Simulation summary

Te₂Se (P-3m1) by rev-vdW-DF2 → volume 28.8 Å³/atom
Hg4SeSTe2 (I-4) by DFT (r2SCAN) → volume 31.5 Å³/atom